DFT results

formula & case & method & remark & result \\
\hline
α-quartz SiO2(0001) with 9.7 geminal silanols per nm² & etch step (*O)2Si(OH)2 + HF(g) → (*O)2SiF(OH) + H2O(g) (HF replacing OH, with a neighbouring group of the surface as the proton's relay), 1.44 nm² cell & r2SCAN+rVV10 & - & Bader charge of the reacting Si atom at the transition state 3.35 e; Bader charge of the reacting F atom at the transition state -0.81 e \\
a-InGaZnO₄ with 6.9 OH/nm² & reaction O-SnMe(NMe2)2* + H2O → O-SnMe(NMe2)(OH)* + HNMe2 (co-reactant's ligand exchange; following O-H* + SnMe(NMe2)3 → O-SnMe(NMe2)2* + HNMe2; the grafted Sn is bonded to two O of the surface), 1.16 nm² cell & transition-state theory on RPBE//r2SCAN+rVV10 & r2SCAN+rVV10 missed its lab check on barriers; a higher saddle may lie on the way; one patch of a glass that a learned potential made & log10 of the rate of crossing the barrier in s⁻¹ (from the gas at 1 Torr, per free site, 200 °C) 1.3; log10 of the rate of crossing the barrier in s⁻¹ (from the gas at 1 Torr, per free site, 300 °C) 1.3; log10 of the rate of crossing the barrier in s⁻¹ (from the gas at 1 Torr, per free site, 400 °C) 1.4; log10 of the rate constant of crossing the barrier in s⁻¹ (from the adsorbed state, 100 °C) 7.5; log10 of the rate constant of crossing the barrier in s⁻¹ (from the adsorbed state, 200 °C) 8.4; log10 of the rate constant of crossing the barrier in s⁻¹ (from the adsorbed state, 300 °C) 9.0 \\
dissociation of adsorbed cyclo[CCH₂CH₂CHCCH₂CH₂CH] into cyclo[CCH₂CH₂CHCCHCH₂CH]* and H* on Ir(111) & - & harmonic transition-state theory on r2SCAN+rVV10//rev-vdW-DF2 & the same calculation in rev-vdW-DF2 missed its lab check on barriers & log10 of the forward rate constant in s⁻¹ (200 °C) 10.7; log10 of the forward rate constant in s⁻¹ (300 °C) 11.1; log10 of the forward rate constant in s⁻¹ (400 °C) 11.4; log10 of the backward rate constant in s⁻¹ (300 °C, per site at unit coverages) 6.4 \\
Li_i in amorphous Al₂SiO₅ & Fermi level at mid-gap & HSE06 on r2SCAN geometries & not checked against measurements; a learned potential made the glass & most stable charge state 1 e \\